First-principles data

1. SnPb3TeSSe2, nanosheet: PBEsol theoretical E_g 1.09 eV
2. ordered Mg0.5Cd0.5Te (I-42d, #122), (110) slab, 9.1 Å thick film: HSE06@PBE theoretical direct gap E_g,dir 2.727 eV
3. SrHfSb6 (P4/mmm, #123): LDA heat of formation -0.26 eV per atom
4. WMo3S8 (Pm): PBE+D3(BJ) heat of formation -0.81 eV per atom
5. CdHgZnS3 (P3m1, #156), Ag_Cd (site 2 of 2), doped with 25% silver: r²SCAN a 4.030 Å, c lattice constant 19.95 Å, average bond length at the dopant site (4 nearest neighbors) 2.460 Å, relative change in volume per atom -1.050 %
6. HfPtSi2 (Pmn21, #31), (010) slab, 22.8 Å thick film: PBEsol mean density of states in a window of roughly ±0.2 eV centred on E_F 0.363 states/eV per atom
7. indium(III) sulfide (In2S3) (P61, #169), Ga_In (5-fold site), site fraction 1/12: HSE06@PBE theoretical maximum gap around the Fermi energy 2.655 eV, theoretical HOMO-LUMO gap 2.655 eV [experimental value: undoped In2S3 (β, I41/amd): band gap 2.0 eV (direct)]
8. In3Ga3Se2Te4 (Cm, #8), Sb_Te (site 2 of 4), site fraction 1/12: r²SCAN+D3(BJ) theoretical maximum gap around the Fermi energy 0.643 eV, theoretical HOMO-LUMO gap 0.000 eV
9. SrCd (Pm-3m, #221), (110) slab, 14.0 Å thick film: PBEsol E_vac − E_F 2.90 eV
10. BeZnO2 (P3m1, #156), Cu_Be, site fraction 1/9: PBE+D3(BJ) (remark: doubtful: it includes the strain energy of another functional's geometry) substitution energy 4.57 eV
11. ordered AlP0.8As0.2 (R3m, #160): SevenNet-l3i5 (machine-learned potential) shear modulus (VRH average) 39.34 GPa, modulus of elasticity (Hill average) 101.9 GPa, single-crystal elastic constant C11 146.2 GPa, single-crystal elastic constant C12 57.89 GPa, single-crystal elastic constant C13 45.80 GPa, single-crystal elastic constant C33 153.8 GPa
12. CdH2O2, N substituting for O in a sheet, 1 in 14: HSE06+D3(BJ) (remark: doubtful) theoretical maximum gap around the Fermi energy 1.641 eV, total magnetic moment per cell 1 Bohr magnetons